[r2SCAN meta-GGA] TaAl3 (tantalum trialuminide) (I4/mmm, #139), D0_22, constant P = −2 GPa, shear in the [010] direction on the (001) plane, other stress components relaxed, stress and strain relative to the hydrostatic reference: distance between the Ta-Al neighbours that the load stretches most (at 17.5% shear strain) = 3.244 Å